At the r2SCAN level, the point defect Ba_Sr (4-fold site) in Sr3Mg2 (space group P4/mbm, #127) (1 in 18) shows a change in average atomic volume of 0.647 %.

According to r2SCAN, Ag substituting for In in Ca5In (space group P4/mmm) (1 in 4) has a change in average atomic volume of -0.752 %.

At the r2SCAN level, the point defect Si_Al in RhGa4Al (space group I4/mcm, #140) (1 in 4) shows a change in average atomic volume of -0.270 %.

According to r2SCAN, the point defect Cd_Au (next to 8 Au, 3 In and 1 Pd) in PdAu3In2 (space group C2/m, #12) (1 in 18) has a change in average atomic volume of 0.193 %.